Computed values

monoclinic Se2 Te6 Ti1 Zr3 (space group P2/m), +1% (001) biaxial strain
functional: rVV10
frequency of the lowest Γ-point optical mode (negative values denote imaginary frequencies): 25.93 cm^-1